With DFT-r2SCAN, we obtain for Ag at the Σ11 (113)[1$\bar{1}$0] STGB in fcc Cu (substituted for Cu, areal solute concentration 1.18 atoms/nm²) a smallest distance between an silver atom and any copper atom of 2.60 Å, a net Bader charge of the Ag solute atom of -0.15 e and a change in grain boundary normal expansion with respect to the clean boundary of 0.04 Å.